According to transition-state theory on HSE06-D3(BJ)//r2SCAN+rVV10, the etch step (*NH)(*O)2SiF + HF(g) + HF(g) → (*O)2SiF2···*NH2 + HF(g) (HF adding across the Si-N back bond, with a second HF as the proton's relay; NH in place of one of the site's O neighbours) on α-cristobalite SiO2(101) with 4.9 single silanols per nm² (1.63 nm² cell) (remark: r2SCAN+rVV10 missed its lab check on barriers; the products lie above the transition state) has a base-10 logarithm of the forward rate constant in s⁻¹ at 25 °C, with the adsorbed state as the initial state of 1.5, a base-10 logarithm of the forward rate constant in s⁻¹ at 250 °C, with the adsorbed state as the initial state of 5.9 and a base-10 logarithm of the forward rate constant in s⁻¹ at 600 °C, with the adsorbed state as the initial state of 8.2.

At the transition-state theory on HSE06-D3(BJ)//r2SCAN+rVV10 level, the reaction O-H* + MoO2Cl2 → O-MoO2Cl* + HCl (first ligand exchange) on Si(111), with one OH on each top Si atom (1.15 nm² simulation cell) (remark: r2SCAN+rVV10 missed its lab check on barriers) shows a base-10 logarithm of the rate constant (s⁻¹) at 300 °C, with the adsorbed state as the initial state of 6.4 and a base-10 logarithm of the rate constant (s⁻¹) at 400 °C, with the adsorbed state as the initial state of 7.4.

At the transition-state theory on rev-vdW-DF2//r2SCAN+rVV10 level, the reaction As (adatom) + Si (top layer) → As (top layer) + Si (adatom) (an adatom's exchange into the top layer) on clean Si(001)-2x1 with its in-plane lattice constant changed by −3.0% (2.22 nm² simulation cell) (remark: not checked against measurements; a bare dimer is flat rather than buckled in some state) shows a log10 of the rate constant in s⁻¹ at 400 °C of 5.8, a log10 of the rate constant in s⁻¹ at 600 °C of 7.4, a log10 of the rate constant in s⁻¹ at 800 °C of 8.4 and a log10 of the rate constant in s⁻¹ at 1000 °C of 9.1.

According to transition-state theory on rev-vdW-DF2//r2SCAN+rVV10, the reaction O-H* + O-GaMe2* → (O)2GaMe* + CH4 (later ligand exchange; following O-H* + GaMe3 → O-GaMe2* + CH4; the grafted Ga is bonded to two O of the surface) on OH-terminated amorphous InGaZnO4 (6.9 OH/nm²) (1.16 nm² simulation cell) (remark: r2SCAN+rVV10 missed its lab check on barriers; one patch of a glass that a learned potential made; other bonds change too) has a log10 of the rate constant in s⁻¹ at 100 °C of -3.8, a log10 of the rate constant in s⁻¹ at 200 °C of -0.3, a log10 of the rate constant in s⁻¹ at 300 °C of 2.0 and a log10 of the rate constant in s⁻¹ at 400 °C of 3.6.

At the transition-state theory on HSE06-D3(BJ)//r2SCAN+rVV10 with a ωB97M-V cluster correction level, the reaction GeH4(g) → GeH3* + H* (dissociative adsorption) at two bonded surface atoms (bare Ge and bare Ge) on otherwise H-terminated Si(110) (1.25 nm² simulation cell) (remark: r2SCAN+rVV10 missed its lab check on barriers) shows a base-10 logarithm of the rate constant (s⁻¹) at 800 °C, with the adsorbed state as the initial state of 8.0 and a base-10 logarithm of the rate constant (s⁻¹) at 1000 °C, with the adsorbed state as the initial state of 8.7.

According to transition-state theory on r2SCAN+rVV10, the reaction RuCp2 → C10H9Ru* + H* (dissociative adsorption) on Ru(0001)-(2×2)-O surface (0.25 ML, hcp sites) (1.01 nm² simulation cell) (remark: this method missed its lab check on barriers) has a base-10 logarithm of the rate constant (s⁻¹) at 100 °C, with the adsorbed state as the initial state of 10.6, a base-10 logarithm of the rate constant (s⁻¹) at 200 °C, with the adsorbed state as the initial state of 11.2, a base-10 logarithm of the rate constant (s⁻¹) at 300 °C, with the adsorbed state as the initial state of 11.6 and a base-10 logarithm of the rate constant (s⁻¹) at 400 °C, with the adsorbed state as the initial state of 11.9.

According to transition-state theory on HSE06-D3(BJ)//r2SCAN+rVV10, the reaction O-H* + MoO2Cl2 → O-MoO2Cl* + HCl (first ligand exchange) on monoclinic ZrO2(-111) with a bridging hydroxyl coverage of 4.5 OH/nm² (1.33 nm² simulation cell) (remark: r2SCAN+rVV10 missed its lab check on barriers) has a base-10 logarithm of the rate constant (s⁻¹) at 100 °C, with the adsorbed state as the initial state of 5.7, a base-10 logarithm of the rate constant (s⁻¹) at 200 °C, with the adsorbed state as the initial state of 7.2, a base-10 logarithm of the rate constant (s⁻¹) at 300 °C, with the adsorbed state as the initial state of 8.1 and a base-10 logarithm of the rate constant (s⁻¹) at 400 °C, with the adsorbed state as the initial state of 8.8.

According to transition-state theory on ωB97M-V//r2SCAN+rVV10, the reaction (O)2TiCl2* + H2O → (O)2TiCl(OH)* + HCl (co-reactant's ligand exchange; following O-H* + TiCl4 → O-TiCl3* + HCl and then O-H* + O-TiCl3* → (O)2TiCl2* + HCl; the grafted Ti is bonded to two O of the surface) on hydroxylated anatase TiO2(001) with 4.7 terminal OH/nm² (1.28 nm² simulation cell) (remark: r2SCAN+rVV10 missed its lab check on barriers; the products lie above the transition state) has a base-10 logarithm of the rate constant (s⁻¹) at 300 °C, with the adsorbed state as the initial state of 7.1 and a base-10 logarithm of the rate constant (s⁻¹) at 400 °C, with the adsorbed state as the initial state of 7.9.

At the transition-state theory on HSE06-D3(BJ)//r2SCAN+rVV10 with a ωB97M-V cluster correction level, the etch step (*Ge)2(*GeH)GeH + H2O(g) + NH3(g) → (*Ge)2(*GeH)Ge(OH) + H2(g) + NH3(g) (H2O replacing H, with NH3 as the proton's relay) on H-Ge(100) surface (2×1, 1 H on each dimer atom) (lateral cell size: 1.28 nm²) (remark: r2SCAN+rVV10 missed its lab check on barriers) shows a log10 of the forward rate constant (s⁻¹) at 25 °C, starting from the adsorbed reactant of -17.7, a log10 of the forward rate constant (s⁻¹) at 250 °C, starting from the adsorbed reactant of -5.7 and a log10 of the forward rate constant (s⁻¹) at 600 °C, starting from the adsorbed reactant of 0.7.